DFT results

compound & symmetry & case & method & remark & surface energy σ [J m-2] \\
\hline
(010)-oriented triclinic LiY$_9$W$_4$O$_{24}$ surface & P$\bar{1}$ & - & r2SCAN meta-GGA & perhaps lowered by a distortion & 1.26 \\
Tl2S3 & P3m1 & (01-13) surface & r2SCAN meta-GGA & - & 0.14 \\
(331)-oriented cubic Nb$_3$Ni$_2$Si surface & Fd$\bar{3}$m & no spin & r2SCAN meta-GGA & - & 2.69 \\
(211)-oriented cubic Ta$_2$O$_5$ surface & Pm$\bar{3}$m & - & r2SCAN meta-GGA & - & 0.44 \\
(21$\bar{3}$1)-oriented rhombohedral Mg$_{17}$V$_6$O$_{32}$ surface & R$\bar{3}$m & - & r2SCAN meta-GGA & - & 1.29 \\
(001)-oriented triclinic Mg$_{23}$SnN$_{16}$ surface & P1 & - & r2SCAN meta-GGA & - & 1.24 \\
(100)-oriented tetragonal MgInAlTe$_4$ surface & I$\bar{4}$ & - & r2SCAN+rVV10 & - & 0.56 \\
PdGa5Al3O14 & R3 & (10-14) surface & r2SCAN meta-GGA & may be polar & 1.41 \\
(211)-oriented cubic ZnAl$_3$ surface & Pm$\bar{3}$m & - & r2SCAN meta-GGA & - & 0.96 \\
(10$\bar{1}$2)-oriented AlB2-type ThAl$_2$ surface & - & - & r2SCAN meta-GGA & - & 1.57 \\
(20$\bar{2}$1)-oriented hexagonal Be$_3$Rh$_2$I$_{12}$ surface & P622 & - & r2SCAN meta-GGA & - & 0.10 \\
(10$\bar{1}$4)-oriented O3-NaTiO$_2$ surface & - & - & DFT-LDA & - & 0.84 \\
(10$\bar{1}$0)-oriented trigonal Ni$_9$RuCu$_2$ surface & P$\bar{3}$m1 & - & r2SCAN meta-GGA & - & 2.34 \\
(2$\bar{1}$$\bar{1}$6)-oriented rhombohedral CoNiSi$_2$ surface & R3 & no spin & r2SCAN meta-GGA & - & 1.55 \\
(11$\bar{2}$0)-oriented rhombohedral K$_3$Pd$_8$Hg surface & R3m & - & r2SCAN+rVV10 & - & 1.07 \\
PdPt3Pb4 & P21/m & (103) surface & r2SCAN meta-GGA & - & 0.72 \\
Sc2Ge2O7 & Fd-3m & (331) surface & r2SCAN meta-GGA & - & 1.66 \\
(100)-oriented monoclinic Zn$_2$PtO$_4$ surface & P2$_1$/m & - & r2SCAN meta-GGA & may be polar & 1.43 \\
(010)-oriented orthorhombic ScFeGe$_2$ surface & Pbam & - & r2SCAN meta-GGA & - & 1.40 \\
Si5C5H2 & P-3m1 & (0001) surface & r2SCAN+rVV10 & - & 0.11 \\
BaPtAs2 & Cmcm & (010) surface & r2SCAN meta-GGA & - & 0.57 \\
(100)-oriented cubic Y$_2$Pd surface & Fd$\bar{3}$m & - & r2SCAN meta-GGA & - & 1.15 \\
(001)-oriented tetragonal Li$_3$Zn$_4$NbS$_8$ surface & P$\bar{4}$ & - & r2SCAN meta-GGA & - & 0.45 \\
(001)-oriented tetragonal Ru$_4$ZnSi$_3$ surface & P4/mmm & - & r2SCAN meta-GGA & - & 2.31 \\